pristine p(2×2)-reconstructed Ge(100) with buckled dimers, C atom (bonded to H and 2 C, and to Ge of the surface) of intact adsorbed MgCp2, coverage 0.78 per nm²; r²SCAN ΔSCF on r²SCAN+rVV10 geometries (remark: not checked against measurements; partly dissociated, with a bond stretched by over 18%); carbon 1s core-electron binding energy shift (ΔCEBE) relative to the C site bonded to H, 2 C and Mg in a free magnesocene molecule -0.69 eV; C 1s initial-state shift with respect to C bound to H, 2 C and Mg in the gas-phase MgCp2 molecule 1.27 eV; screening-induced part of the C 1s core-level shift relative to the C bonded to H, 2 C and Mg in free MgCp2 molecules -1.96 eV
wurtzite gallium nitride, manganese–phosphorus complex (Mn_Ga–P_N), charge +2, spin 1, about C3v symmetry, nucleus: Ga with 4 N at 1.92 to 2.04 Å, 3.25 Å from the atom with the most spin, mean of 6 alike; PBEsol on HSE06 geometries; nuclear quadrupole coupling constant (NQCC) of gallium-69 26.8 MHz; spin density integrated over the atom's Voronoi cell 0.006 electrons
initially bare CoSi2(111), ending in a Si-Co-Si trilayer, after adsorbing 8.2 N per nm², 1.10 nm² cell; rev-vdW-DF2//r²SCAN+rVV10 (remark: a rebuilt layer, which a real surface needn't reach); work function Φ 4.74 eV; Δφ vs. the unmodified surface -0.56 eV
anatase TiO2 supercell of 16 formula units with 1 Ti replaced by Bi and 1 H added interstitially, lowest arrangement found, stress-free, space group Pm; r²SCAN+rVV10 (remark: not checked against measurements); average length of the bonds to titanium 1.941 angstrom; shortest nearest-neighbour bond length at Ti sites 1.738 angstrom; CN_eff(Ti) 5.7; maximum displacement of titanium atoms from their ideal sites 0.26 angstrom; average length of the bonds to bismuth 2.267 angstrom; shortest nearest-neighbour bond length at Bi sites 2.212 angstrom
solid Ga(C8H13O3)3 (C8H13O3 has SMILES CC([O-])=CC(=O)OC(C)(C)C), molecular crystal, space group P21/c, 4 formula units per primitive cell, hypothetical packing copied from the Al analogue; rev-vdW-DF2; mean Ga–O bond distance 1.980 angstrom; shortest nonbonded H...H distance between molecules 2.03 angstrom; shortest C···H contact between neighbouring molecules 2.72 angstrom; shortest O···H contact between neighbouring molecules 2.49 angstrom
a-SiO2 bearing 4.1 Si–CH3 groups per nm², one impact of a neutral 35 eV Ar atom, incident along the normal, aimed at a point 0.1 Å from the middle of the widest gap between the top atoms, on a line that passes 1.83 Å from O 1.7 Å below the top and 1.53 Å from O 2.5 Å below the top, slab at 0 K, depths below the host's highest atom, negative above it; r²SCAN molecular dynamics (remark: one trajectory, not a mean; a learned potential made the glass); distance between the projectile and the closest atom at time 31.8 fs 1.94 angstrom; distance between the projectile and the closest atom at time 37.8 fs 1.64 angstrom; distance between the projectile and the closest atom at time 135.5 fs 2.46 angstrom; distance between the projectile and the closest atom at time 299 fs 2.63 angstrom; distance between the projectile and the closest atom at time 456.5 fs 2.71 angstrom; distance between the projectile and the closest atom at time 665 fs 3.36 angstrom
amorphous InGaZnO4, reaction Zn-O + H2 → Zn-H + H-O of one molecule with one Zn-O bond, at one 2.06 Å bond picked as typical, with the attacked Zn bonded to 5 O, and the leaving O to 2 Zn and 2 In at angles of 84°, 115° and 138° to the bond; rev-vdW-DF2 on r²SCAN+rVV10 geometries (remark: the same calculation in r2SCAN+rVV10 missed its lab check on reaction energies; a learned potential made the glass; other bonds change too; the search is unsure in glasses with a metal; reducing the cations instead may be far more favourable); E(product) − E(empty glass) − E(free molecule) 1.28 eV
amorphous Al2O3 with 7.2 OH per nm², C atom (bonded to 3 H and N; one of 4 alike) of intact adsorbed Mo(NtBu)2(NMe2)2, coverage 0.45 per nm²; PBEsol ΔSCF on r²SCAN+rVV10 geometries (remark: its lab check passed, but had no case like this; one small patch, and a learned potential made the glass; the surface is metastable, as it has a lower form; at best metastable, as a reacted form is lower; a bond of the surface opens); C 1s binding energy (referenced to the vacuum level of the adsorbate-free surface, calibrated to one measured line) 290.59 eV
a-In-Ga-O (cation ratio In:Ga = 3:1), O atom (bonded to 3 In and 1 Ga; 3.12 Å from the defect) at interstitial H (charge +1; as a hydroxyl; nearest metals In at 2.5 Å, In at 2.7 Å, In at 2.9 Å, In at 3.0 Å and In at 3.1 Å); DFT (r2SCAN) (remark: not checked against measurements; a learned potential made the glass; without the cell's charged background, about 0.2 eV higher per unit of positive charge; with the core hole its sign may differ); initial-state O 1s core-level shift (CLS) from the mean O binding energy in the defect-free film 0.54 eV; initial-state O 1s core-level binding energy shift relative to the same atom in the defect-free structure 0.17 eV
antipolar orthorhombic (Pbca) HfO2 doped with 6.25 cat.% Lu, charge-compensated by oxygen vacancies on 1.56% of the O sites, clamped to the polar phase's (111) plane at 0% biaxial strain, in its own lowest orientation, one quasi-random Hf30Lu2O63 cell; DFT (LDA) (remark: not checked against measurements); relative energy (polar Pca2_1 film = 0) -14.3 meV per formula unit
monoclinic gallium(III) oxide, titanium–vacancy complex (Ti_Ga–V_O), on the Ga site with 6 O neighbours at a mean 2.00 Å and the O site with 4 Ga neighbours at a mean 2.01 Å, net spin 0 μB at charge +3 and 1 μB at charge +2; DD-r²SCAN (remark: one charge is never the lowest (negative U); the pair isn't bound at some charges; the host also self-traps holes; such values missed their lab check); Eem^vert (h⁺ capture, initial q = +2) 2.20 eV; vertical optical ionization energy, hole to the valence band, initial charge state +3 4.52 eV
P42/nmc tetragonal Hf0.75Zr0.25O2, Ca on 3.12% of cation sites, compensating O vacancies on 1.56% of O sites, stress-free, one quasi-random Hf23Zr8CaO63 cell; HSE06 on r²SCAN+rVV10 geometries (remark: the same calculation in r2SCAN+rVV10 missed its lab check); total energy difference with respect to the polar Pca2_1 polymorph 45.1 meV per formula unit
amorphous InGaZnO_x (In/Ga/Zn molar ratio 4/1/1), Zn atom (bonded to 4 O; 2.54 Å from the defect) at an O vacancy with one H 3.6 Å away (charge -1; as H on metal; the missing O was bonded to 2 In, 1 Ga and 1 Zn; the metals nearest to the vacant site are Zn at 1.8 Å, In at 1.8 Å, Zn at 2.5 Å, In at 2.7 Å and In at 3.5 Å); HSE06 on r²SCAN geometries (remark: such values missed their lab check; a learned potential made the glass; it may ionize in a larger cell; metals trap two of the electrons, and in HSE06 such forms are almost never as stable as charge +1); nuclear quadrupole coupling constant C_Q of ⁶⁷Zn 43.8 MHz
bare (0001)-oriented cobalt surface, C atom (bonded to 2 H, N and C; one of 3 alike) of intact adsorbed NEt3, coverage 1.19 per nm²; r²SCAN on r²SCAN+rVV10 geometries; Q_Bader of C (ground state) 0.32 e
bare monoclinic HfO2(001), ordered monolayer of the thiol C6HF5S (R-SH → RS* + H*, R = pentafluorophenyl, H* on a surface anion); optB88-vdW on rev-vdW-DF2 geometries (remark: not checked against measurements; the surface may rebuild to a lower form; a small difference, which magnifies errors; at one density or more, includes a rearrangement of the surface); differential reaction energy per molecule from 2.53 to 3.79 molecules/nm² (negative = favorable) -1.5 eV
Al2Sc [Fd-3m, No. 227], suspended 0.62 nm diameter [110]-oriented nanowire, 9 atoms per repeat, as Al6Sc3, 300 K, current along the wire; RPBE on rescaled r²SCAN geometries (remark: not checked against measurements; functionals differ widely on its moments); Sharvin conductance at a Fermi-level offset of -0.2 eV 1.79 G₀; Sharvin conductance at a Fermi-level offset of -0.1 eV 2.30 G₀; Sharvin conductance at a Fermi-level offset of +0.1 eV 1.04 G₀; Sharvin conductance at a Fermi-level offset of +0.2 eV 1.20 G₀
clean (101)-oriented anatase-type TiO2 surface, O atom (bonded to C, and to Ti of the surface) of intact adsorbed CoCp(CO)2, coverage 0.86 per nm²; r²SCAN ΔSCF on r²SCAN+rVV10 geometries (remark: its lab check passed, but had no case like this); O 1s binding energy (referenced to the vacuum level of the adsorbate-free surface, calibrated to one measured line) 538.91 eV; oxygen 1s core-electron binding energy shift (ΔCEBE) from the same level in the substrate 3.33 eV; initial-state component of the O 1s binding energy shift with respect to the substrate line 2.05 eV; final-state term of ΔEB(O 1s) relative to the substrate peak 1.28 eV
I/Ir(100) with 13.6 I atoms nm⁻² adsorbed on the originally clean surface, reaction 1/2 I2(g) → I(surface), 1.18 nm² cell; rev-vdW-DF2//r²SCAN+rVV10 (remark: r2SCAN+rVV10 missed its lab check; a rebuilt layer, which a real surface needn't reach); integral reaction energy at this coverage, averaged from zero coverage -1.09 eV; mean reaction energy between 10.2 nm⁻² and this coverage -0.31 eV
single antimony adatom at a close-packed step of Ni(100); transition-state theory on RPBE (remark: the same calculation in r2SCAN+rVV10 missed its lab check on barriers); k_edge per path for hopping along the step foot (T = 25 °C) 2e+06 s⁻¹; k_edge per path for hopping along the step foot (T = 100 °C) 3.4e+07 s⁻¹; k_edge per path for hopping along the step foot (T = 250 °C) 8.3e+08 s⁻¹; k_edge per path for hopping along the step foot (T = 400 °C) 4.9e+09 s⁻¹
*AlH(CH3) → *AlH + *CH3 on the Al-terminated (10-11) facet of Ni2Al3; optB88-vdW//rev-vdW-DF2 (remark: the same calculation in rev-vdW-DF2 missed its lab check); energy barrier for the surface reaction from the adsorbed initial state 0.57 eV
bixbyite In2O3 [Ia-3], As on O's site, charge +3, As relaxed off the site, like an interstitial beside a vacancy, no free-carrier scattering, 1e20 defects/cm³; PBEsol (partly with r²SCAN force constants) + T-matrix and Boltzmann transport (remark: the same calculation in r2SCAN missed its lab check on dopants that give free carriers); phonon thermal conductivity at room temperature with the defect's mass mismatch but unchanged force constants 12.5 W/(m K)
the reaction Al(CH3)2Cl* → Al(CH3)Cl* + CH3* on Al/Ir-terminated IrAl(110) precovered with 2.9 PF3 per nm², 1.02 nm² cell; optB88-vdW//rev-vdW-DF2 (remark: the same calculation in rev-vdW-DF2 missed its lab check on clean surfaces' barriers; the saddle has no imaginary mode on a rigid slab; the clean surface's value is doubtful); TS energy shift, covered minus clean surface, gas-referenced 0.35 eV
Mn-substituted ZnO (P63mc, Zn-site dopant fraction 2.78%, dopant concentration 1.2×10²¹ cm⁻³), periodic array of neutral dopants, at the undoped r2SCAN lattice, no spin-orbit coupling; HSE06 on r²SCAN geometries (remark: not checked against measurements); M_rms·V_cell for dopant scattering of electrons (q = 0.60 Å⁻¹, states 1.05 eV from Ec) 21 eV Å³
amorphous InGaZnO_x (In/Ga/Zn molar ratio 2/1/2), O atom (bonded to 2 Ga and 1 Zn; 3.50 Å from the defect) at interstitial H (charge -1; as a hydroxyl; nearest metals Ga at 2.3 Å, Ga at 2.5 Å, Ga at 2.6 Å, Zn at 2.6 Å and In at 2.6 Å); DFT (r2SCAN) (remark: such values missed their lab check; a learned potential made the glass; metals trap two of the electrons, and in HSE06 such forms are almost never as stable as charge +1; includes a lasting rearrangement of the glass); NQCC C_Q for ¹⁷O 4.32 MHz; asymmetry parameter of the nuclear quadrupole interaction 0.88